HSE predicts that SrZnSe₂ (P-4m2, #115) has a calculated least direct gap of 2.37 eV and a calculated band gap with spin-orbit coupling of 1.97 eV.